Simulation summary

- one Pd-for-Si substitution 3.0 Å deep in NiSi<sub>2</sub>(111) with Si termination: rev-vdW-DF2 (remark: this method missed its lab check on pure metals) substitution energy (Pd taken from solid Pd, Si returned to solid Si) -0.40 eV, segregation energy (from the like site 4.6 Å deep, negative if this site is favored) 0.19 eV